Calculated properties

Crystal, System, Functional, Minimum optical phonon frequency ω_min at the Γ point (imaginary modes negative) [cm-1]
AsSbSeTe2, "nanosheet, biaxial strain ε∥ = +3%", DFT (PBE), 38.69